CO* → C* + O* at the Ni/Si-terminated NiSi(111) surface covered beforehand by 8.6 CO per square nanometre, surface cell area 1.16 nm²; optB88-vdW//rev-vdW-DF2 (remark: the same calculation in rev-vdW-DF2 missed its lab check on clean surfaces' barriers; the layer rearranges into a higher form than its reference, and a lower one may exist; the barrier may be far too high, as the path may not begin at the reactant's lowest pose; the surface itself rearranges); Ea from the adsorbed reactant: 1.39 eV